DFT results

formula & system & theory & remark & result \\
\hline
amorphous In-Ga-Zn oxide (In:Ga:Zn = 3:2:1) & O atom (bonded to 3 In; 2.94 Å from the defect) at an O vacancy holding two H (charge +2; as one H on metal and a hydroxyl; the missing O was bonded to 2 In and 2 Ga; nearest metals Ga at 1.7 Å, In at 2.3 Å, In at 2.4 Å, Ga at 2.6 Å and In at 3.5 Å) & HSE06 on r2SCAN geometries & such values missed their lab check; a learned potential made the glass & ¹⁷O quadrupole coupling constant (C_Q) 6.05 MHz \\
amorphous Ga-Zn oxide (Ga:Zn = 2:1) & O atom (bonded to 2 Ga and 1 Zn at 1.82 to 1.92 Å), defect-free, quenched sample 8 & HSE06 on r2SCAN geometries & such values missed their lab check; a learned potential made the glass & ¹⁷O quadrupole coupling constant (C_Q) 5.54 MHz \\
amorphous In-Zn oxide (In:Zn = 2:1) & O atom (bonded to 2 In and 2 Zn; to 1 In and 2 Zn without the defect; 2.92 Å from the defect) at two interstitial H from a split H2 (charge 0; as one H on metal and a hydroxyl; the metals nearest to either H are Zn at 1.6 Å, Zn at 2.4 Å, In at 2.5 Å, Zn at 2.6 Å and In at 2.7 Å) & r²SCAN & such values missed their lab check; a learned potential made the glass & ¹⁷O quadrupole coupling constant (C_Q) 0.84 MHz; quadrupole asymmetry parameter η 0.87 \\
InGaZnO$_4$ (amorphous, quench rate = 3 K/ps) & O atom (bonded to 1 In, 1 Ga and 2 Zn; 2.79 Å from the defect) at an O vacancy holding one H (charge -1; as H on metal; the missing O was bonded to 1 In, 1 Ga and 1 Zn; nearest metals Zn at 1.7 Å, In at 2.0 Å, Ga at 2.6 Å, Ga at 3.4 Å and Ga at 3.6 Å) & LAK on r2SCAN geometries & such values missed their lab check; a learned potential made the glass; metals trap two of the electrons, and in HSE06 such forms are almost never as stable as charge +1 & ¹⁷O quadrupole coupling constant (C_Q) 1.55 MHz \\
amorphous GaZnO_x (Ga/Zn = 1/5) & O atom (bonded to 1 Ga and 2 Zn; to 1 Ga and 3 Zn without the defect; 1.54 Å from the defect) at interstitial H (charge -1; as a hydroxyl; nearest metals Ga at 2.2 Å, Ga at 2.5 Å, Zn at 2.6 Å, Zn at 2.6 Å and Zn at 2.9 Å) & LAK on r2SCAN geometries & such values missed their lab check; a learned potential made the glass; it may ionize in a larger cell; metals trap two of the electrons, and in HSE06 such forms are almost never as stable as charge +1 & ¹⁷O quadrupole coupling constant (C_Q) -3.30 MHz \\
amorphous 1:2:1 indium-gallium-zinc oxide & O atom (bonded to 2 In and 1 Ga at 1.82 to 2.16 Å), defect-free quenched configuration #7 & HSE06 on r2SCAN geometries & such values missed their lab check; a learned potential made the glass & ¹⁷O quadrupole coupling constant (C_Q) 5.59 MHz \\
amorphous InGaO_x (In/Ga = 2/1) & O atom (bonded to 2 In and 1 Ga; 2.75 Å from the defect) at interstitial H (charge -1; as a hydroxyl; nearest metals In at 2.6 Å, In at 2.6 Å, Ga at 2.8 Å, Ga at 2.9 Å and In at 2.9 Å) & LAK on r2SCAN geometries & such values missed their lab check; a learned potential made the glass; it may ionize in a larger cell; metals trap two of the electrons, and in HSE06 such forms are almost never as stable as charge +1; includes a lasting rearrangement of the glass & ¹⁷O quadrupole coupling constant (C_Q) 4.56 MHz \\
amorphous InGaO_x (In/Ga = 1/1) & O atom (bonded to 1 In and 2 Ga; to 2 In and 2 Ga without the defect; 1.93 Å from the defect) at an O vacancy (charge +2; the missing O was bonded to 3 In and 1 Ga; nearest metals In at 2.4 Å, In at 2.4 Å, Ga at 2.5 Å, In at 2.6 Å and Ga at 3.1 Å) & HSE06 on r2SCAN geometries & such values missed their lab check; a learned potential made the glass; includes a lasting rearrangement of the glass & ¹⁷O quadrupole coupling constant (C_Q) 4.82 MHz \\